Simulation summary

At the r²SCAN level, the (010) facet of CuLaO$_3$ in Ama2, #40 (d$_{slab}$ = 6.3 Å) shows an ionization energy of 4.88 eV.
According to rVV10, a 2D slab of V$_2$Pd$_3$S$_8$ in P$\bar{3}$m1, #164 (2 layers thick) has an ionization energy of 6.70 eV.
According to HSEsol, the (100) facet of gallium arsenide in P4$_2$/mnm, #136 (d$_{slab}$ = 17.3 Å) has an ionization energy of 5.52 eV. Experiment gives GaAs (F-43m) an ionisation energy of 5.4 eV (single crystal, (100) face, 298 K, photoemission yield spectroscopy).
At the HSE level, the (100) facet of Pb$_2$CsF$_5$ in I4/mmm, #139 (d$_{slab}$ = 4.7 Å) (remark: doubtful: the cells may differ in a second way, such as a distortion that only some of them made, so their differences needn't come from the stated change) shows an ionization energy of 6.62 eV.
According to GGA-PBEsol, the (10$\bar{1}$0) facet of hexagonal indium nitride (d$_{slab}$ = 9.2 Å) has an ionization energy of 5.19 eV.
At the r2SCAN+D4 level, the (001) facet of In$_2$Sr$_3$P$_4$ in Pnnm, #58 (d$_{slab}$ = 6.4 Å) shows an ionization energy of 3.93 eV.
At the HSE03 level, a (11$\bar{2}$0) thin film of PbMg$_2$S$_3$ (film thickness ~8 Å, plane indexed on the ordered lattice, Sn replacing the outermost Pb atoms) shows an ionization energy of 5.37 eV.
At the HISS level, Se substituting for Cl in a sheet of InAlCl6 (1 in 24) (remark: doubtful) shows an ionization energy of 8.47 eV.